* Ni2RhZn (Cmmm, No. 65): r2SCAN + SOC MAE per unit volume 0.0034 MJ/m³, MAE 0.0003 meV per magnetic atom
* BiF5 (I4/m, No. 87), holes: HSE06 + SOC (remark: The holes are so heavy that they may hop rather than move in bands, which the calculation assumes) peak τ-scaled power factor σS²/τ at 300 K 30 ×10¹⁰ W/(m K² s), peak τ-scaled power factor σS²/τ at 600 K 32 ×10¹⁰ W/(m K² s), peak τ-scaled power factor σS²/τ at 900 K 29 ×10¹⁰ W/(m K² s)